Calculated properties

ωB97M-V/SMD//B3LYP-D4 run on third transition state for neutral hydrolysis of the Si-O bond of Si(OSiH3)F2-OSiH3, a cluster model of SiO2, in pure water, 1 further explicit water, in pure water, associative path; at this point: Si-O breaks finished: Si-O Wiberg bond order (bond to the leaving group) = 0.21, intrinsic atomic orbital charge on the central Si = 2.01 e, intrinsic atomic orbital charge on the leaving O = -0.87 e
ωB97M-V/SMD//B3LYP-D4 run on first transition state in the aqueous cleavage of the Si-O bond of SiH(CH3)2-OSiH3 (a cluster model of a silylated oxide or low-k film) by HF2⁻, 3 further explicit waters, etchant at 1 mol/L, associative path; at this point: Si-F forms finished: Si-O Wiberg bond order (bond to the leaving group) = 0.58, intrinsic atomic orbital charge on the central Si = 1.37 e, intrinsic atomic orbital charge on the leaving O = -0.97 e, Si-F Wiberg bond order (forming bond) = 0.12
ωB97M-V/SMD//B3LYP-D4 run on the first intermediate in the aqueous cleavage of the Si-O bond of SiF3-OSi(OH)3 (a cluster model of SiO2) by OH⁻, 4 further explicit waters, etchant at 1 mol/L, associative path; at this point: adduct finished: Si-O Wiberg bond order (bond to the leaving group) = 0.73, intrinsic atomic orbital charge on the central Si = 2.04 e, intrinsic atomic orbital charge on the leaving O = -1.03 e
ωB97M-V/SMD//B3LYP-D4 run on fourth intermediate in the aqueous cleavage of the Si-O bond of Si(OSiH3)2F-OSiH3 (a cluster model of SiO2) by water, 3 further explicit waters, in pure water, associative path; at this point: adduct finished: Si-O Wiberg bond order (bond to the leaving group) = 0.35, intrinsic atomic orbital charge on the central Si = 1.93 e, intrinsic atomic orbital charge on the leaving O = -0.85 e
ωB97M-V/SMD//B3LYP-D4 run on first transition state in the aqueous cleavage of the Si-O bond of Si(OH)3-OAs(OH)2 (a cluster model of arsenic-doped oxide) by HF with HCl, 3 further explicit waters, etchant at 1 mol/L, its parts already together, associative path; at this point: Si-F forms and H transfer finished: Si-O Wiberg bond order (bond to the leaving group) = 0.75, intrinsic atomic orbital charge on the central Si = 1.91 e, intrinsic atomic orbital charge on the leaving O = -0.95 e, Si-F Wiberg bond order (forming bond) = 0.19
ωB97M-V/SMD//B3LYP-D4 run on second transition state in the aqueous cleavage of the Si-O bond of Si(OSiH3)(CH3)2-OSiH3 (a cluster model of a low-k organosilicate) by OH⁻ with N(CH3)4⁺, 3 further explicit waters, etchant at 1 mol/L, its parts already together, associative path; at this point: Si-O breaks finished: Si-O Wiberg bond order (bond to the leaving group) = 0.21, intrinsic atomic orbital charge on the central Si = 1.66 e, intrinsic atomic orbital charge on the leaving O = -1.05 e
ωB97M-V/SMD//B3LYP-D4 run on TS4 of Si-O bond breaking in Si(OH)F2-OSiH3 (SiO2 cluster model) by HF in water, 1 further explicit water, etchant at 1 mol/L, associative path; at this point: Si-O breaks (remark: a structure keeps a stray imaginary mode) finished: Si-O Wiberg bond order (bond to the leaving group) = 0.14, intrinsic atomic orbital charge on the central Si = 2.10 e, intrinsic atomic orbital charge on the leaving O = -0.89 e
ωB97M-V/SMD//B3LYP-D4 run on intermediate for Si-O bond breaking in wet etching of SiO2 by aqueous OH⁻ (cluster model Si(OSiH3)(OH)2-OSiH3), 2 further explicit waters, etchant at 1 mol/L, associative path; at this point: adduct finished: Si-O Wiberg bond order (bond to the leaving group) = 0.54, intrinsic atomic orbital charge on the central Si = 1.85 e, intrinsic atomic orbital charge on the leaving O = -1.05 e
ωB97M-V/SMD//B3LYP-D4 run on the third transition state in the aqueous cleavage of the Si-O bond of Si(OH)3-OSiH3 (a cluster model of SiO2) by H3PO4, 6 further explicit waters, etchant at 1 mol/L, associative path; at this point: Si-O breaks finished: Si-O Wiberg bond order (bond to the leaving group) = 0.19, intrinsic atomic orbital charge on the central Si = 1.90 e, intrinsic atomic orbital charge on the leaving O = -0.87 e
ωB97M-V/SMD//B3LYP-D4 run on intermediate minimum on the reaction profile for Si–O scission by the F⁻ anion in the water-solvated SiO2 model cluster Si(OH)2F-OSi(OH)3, 1 further explicit water, etchant at 1 mol/L, associative path; at this point: adduct finished: Si-O Wiberg bond order (bond to the leaving group) = 0.65, intrinsic atomic orbital charge on the central Si = 1.95 e, intrinsic atomic orbital charge on the leaving O = -1.03 e
ωB97M-V/SMD//B3LYP-D4 run on fifth intermediate in the aqueous cleavage of the Si-O bond of SiF3-OAl(OH)3⁻ (a cluster model of a silicate of Al) by water, 3 further explicit waters, in pure water, associative path; at this point: adduct finished: Si-O Wiberg bond order (bond to the leaving group) = 0.38, intrinsic atomic orbital charge on the central Si = 1.95 e, intrinsic atomic orbital charge on the leaving O = -0.86 e
ωB97M-V/SMD//B3LYP-D4 run on intermediate in the aqueous cleavage of the Si-O bond of SiF-O at a corner of the cube Si8O12, whose other corners bear H (a cluster model of SiO2) by water (helped by H3PO4), 3 further explicit waters, etchant at 1 mol/L, associative path; at this point: adduct finished: Si-O Wiberg bond order (bond to the leaving group) = 0.50, intrinsic atomic orbital charge on the central Si = 1.90 e, intrinsic atomic orbital charge on the leaving O = -1.00 e
ωB97M-V/SMD//B3LYP-D4 run on second transition state in the aqueous cleavage of the Si-O bond of Si(OH)3-OGe(OH)3 (a cluster model of SiGe's oxide) by H3PO4 with H3O⁺, 3 further explicit waters, etchant at 1 mol/L, its parts already together, associative path; at this point: H transfer finished: Si-O Wiberg bond order (bond to the leaving group) = 0.45, intrinsic atomic orbital charge on the central Si = 1.88 e, intrinsic atomic orbital charge on the leaving O = -0.88 e
ωB97M-V/SMD//B3LYP-D4 run on first transition state in the aqueous cleavage of the Si-O bond of Si(CH3)(OH)2-OSiH3 (a cluster model of a low-k organosilicate) by water, 2 further explicit waters, in pure water, associative path; at this point: Si-O forms and 2 H transfers finished: Si-O Wiberg bond order (bond to the leaving group) = 0.52, intrinsic atomic orbital charge on the central Si = 1.78 e, intrinsic atomic orbital charge on the leaving O = -1.04 e, Si-O Wiberg bond order (forming bond) = 0.51
ωB97M-V/SMD//B3LYP-D4 run on the fifth transition state in the aqueous cleavage of the Si-O bond of SiF3-OGa(OH)2(H2O) (a cluster model of a silicate of Ga) by HF2⁻, 3 further explicit waters, etchant at 1 mol/L, associative path; at this point: Si-O breaks finished: Si-O Wiberg bond order (bond to the leaving group) = 0.04, intrinsic atomic orbital charge on the central Si = 2.08 e, intrinsic atomic orbital charge on the leaving O = -0.71 e
ωB97M-V/SMD//B3LYP-D4 run on the second transition state in the aqueous cleavage of the Si-O bond of SiF3-OGa(OH)2(H2O) (a cluster model of a silicate of Ga) by H3PO4, 3 further explicit waters, etchant at 1 mol/L, associative path; at this point: 2 H transfers finished: Si-O Wiberg bond order (bond to the leaving group) = 0.64, intrinsic atomic orbital charge on the central Si = 2.02 e, intrinsic atomic orbital charge on the leaving O = -0.91 e
ωB97M-V/SMD//B3LYP-D4 run on intermediate in the aqueous cleavage of the Si-O bond of Si(OH)3-OAl(OH)2(H2O) (a cluster model of a silicate of Al) by H3PO4, 3 further explicit waters, etchant at 1 mol/L, associative path; at this point: adduct finished: Si-O Wiberg bond order (bond to the leaving group) = 0.53, intrinsic atomic orbital charge on the central Si = 1.87 e, intrinsic atomic orbital charge on the leaving O = -0.83 e
ωB97M-V/SMD//B3LYP-D4 run on first transition state in the aqueous cleavage of the Si-O bond of Si(OH)3-OSi(CH3)3 (a cluster model of a silylated oxide or low-k film) by water (helped by H3PO4), 3 further explicit waters, etchant at 1 mol/L, associative path; at this point: Si-O forms and H transfer finished: Si-O Wiberg bond order (bond to the leaving group) = 0.69, intrinsic atomic orbital charge on the central Si = 1.89 e, intrinsic atomic orbital charge on the leaving O = -0.98 e, Si-O Wiberg bond order (forming bond) = 0.21
ωB97M-V/SMD//B3LYP-D4 run on the second transition state in the aqueous cleavage of the Si-O bond of Si(OH)3-OSiH3 (a cluster model of SiO2) by H3PO4, 6 further explicit waters, etchant at 1 mol/L, associative path; at this point: H transfer finished: Si-O Wiberg bond order (bond to the leaving group) = 0.43, intrinsic atomic orbital charge on the central Si = 1.87 e, intrinsic atomic orbital charge on the leaving O = -0.88 e
ωB97M-V/SMD//B3LYP-D4 run on TS1 for Si–O cleavage by H3PO4 in the SiO2 cluster model Si(OH)2F-OSiH3 in aqueous solution, 2 further explicit waters, etchant at 1 mol/L, associative path; at this point: Si-O forms finished: Si-O Wiberg bond order (bond to the leaving group) = 0.74, intrinsic atomic orbital charge on the central Si = 1.98 e, intrinsic atomic orbital charge on the leaving O = -1.01 e, Si-O Wiberg bond order (forming bond) = 0.19
ωB97M-V/SMD//B3LYP-D4 run on INT2 structure on the aqueous-phase pathway for Si–O scission of Si(OSiH3)(OH)F-OSiH3 (a molecular model of SiO2) by the H2F3⁻ anion, 3 further explicit waters, etchant at 1 mol/L, associative path; at this point: adduct finished: Si-O Wiberg bond order (bond to the leaving group) = 0.38, intrinsic atomic orbital charge on the central Si = 1.97 e, intrinsic atomic orbital charge on the leaving O = -0.85 e
ωB97M-V/SMD//B3LYP-D4 run on 2nd intermediate of Si-O scission in SiO2 wet etching (etchant H3PO4, water solvent, cluster model Si(OH)2F-OSi(OH)3), no further explicit waters, etchant at 1 mol/L, associative path; at this point: adduct finished: Si-O Wiberg bond order (bond to the leaving group) = 0.29, intrinsic atomic orbital charge on the central Si = 1.97 e, intrinsic atomic orbital charge on the leaving O = -0.84 e
ωB97M-V/SMD//B3LYP-D4 run on IM3 of F⁻-mediated Si-O bond scission in the Si(OSiH3)F2-OSiH3 cluster (SiO2 model) in aqueous solution, 4 further explicit waters, etchant at 1 mol/L, associative path; at this point: adduct finished: Si-O Wiberg bond order (bond to the leaving group) = 0.35, intrinsic atomic orbital charge on the central Si = 1.93 e, intrinsic atomic orbital charge on the leaving O = -0.84 e
ωB97M-V/SMD//B3LYP-D4 run on 2nd intermediate of water, aided by H3PO4, cleaving the Si–O bond of Si(OSiH3)2Cl–OSiH3 (cluster model, SiO2) in aqueous solution, 3 further explicit waters, etchant at 1 mol/L, associative path; at this point: adduct finished: Si-O Wiberg bond order (bond to the leaving group) = 0.41, intrinsic atomic orbital charge on the leaving O = -0.84 e